DFT results

Calculations on BaGe(AsO4)2 in C2/m with DFT (r2SCAN) yield a volume of 14.0 Å³ per atom.
With DFT (r2SCAN), we obtain for bismuth(III) carbonate in I213 a calculated band gap of 4.38 eV.
With DFT (r2SCAN), we obtain for Dy4B6O15 in C2/c (at 300 K) a cubic forces at classical thermal displacements percent of harmonic of 11, a four phonon percent of heat carrying phonons scattering of 5 and a tunnelling percent of conductivity of 14.
Calculations on Mg3TeSe2 in Cc with r2SCAN and r2SCAN+rVV10 (remark: signs depend on the cell's orientation) yield an electrons' part of the Pockels coefficient (r33) of 1.18 pm/V, an electrons' part of the Pockels coefficient (r11) of -0.80 pm/V, an electrons' part of the Pockels coefficient (r62) of 0.80 pm/V, an electrons' part of the Pockels coefficient (r21) of 0.80 pm/V, an electrons' part of the Pockels coefficient (r42) of -0.57 pm/V and an electrons' part of the Pockels coefficient (r51) of -0.56 pm/V.